GaPd4Mg5 (P4/mmm)
functional: r2SCAN
interband ε2 (3 eV): 8.2
interband ε2 (5 eV): 4.1

Sn6NiEr2 (Cmmm)
functional: r2SCAN
interband ε2 (3 eV): 18
interband ε2 (5 eV): 7.8

Bi4Rh6Mg (P-6m2)
functional: r2SCAN
interband ε2 (3 eV): 15
interband ε2 (5 eV): 7.8

V5Si3 (I4/mcm)
functional: r2SCAN
interband ε2 (0.5 eV): 73
interband ε2 (0.75 eV): 55
interband ε2 (1 eV): 40
interband ε2 (1.25 eV): 30
interband ε2 (1.5 eV): 26
interband ε2 (2 eV): 21

GaMg5Ca6 (Immm)
functional: r2SCAN
interband ε2 (0.5 eV): 52
interband ε2 (0.75 eV): 17
interband ε2 (1 eV): 8.7
interband ε2 (1.25 eV): 12
interband ε2 (1.5 eV): 12
interband ε2 (2 eV): 12

La2Pt6SiB (I4mm)
functional: r2SCAN
interband ε2 (3 eV): 14
interband ε2 (5 eV): 6.8

RhLaSi2 (Cmcm)
functional: r2SCAN
interband ε2 (3 eV): 10
interband ε2 (5 eV): 8.8

Au7V (Fm-3m)
functional: r2SCAN
interband ε2 (0.5 eV): 131
interband ε2 (0.75 eV): 51
interband ε2 (1 eV): 34
interband ε2 (1.25 eV): 65
interband ε2 (1.5 eV): 36
interband ε2 (2 eV): 11

Zn3AgPt12 (P4/mmm)
functional: r2SCAN
interband ε2 (3 eV): 12
interband ε2 (5 eV): 4.6

IrCoHfMg (F-43m)
functional: r2SCAN
interband ε2 (3 eV): 11
interband ε2 (5 eV): 11

Al6AuY2Ge4 (R-3m)
functional: r2SCAN
interband ε2 (0.5 eV): 17
interband ε2 (0.75 eV): 15
interband ε2 (1 eV): 15
interband ε2 (1.25 eV): 12
interband ε2 (1.5 eV): 14
interband ε2 (2 eV): 21

Zn2Ir3Ti2 (C2/m)
functional: r2SCAN
interband ε2 (0.5 eV): 25
interband ε2 (0.75 eV): 26
interband ε2 (1 eV): 25
interband ε2 (1.25 eV): 21
interband ε2 (1.5 eV): 21
interband ε2 (2 eV): 24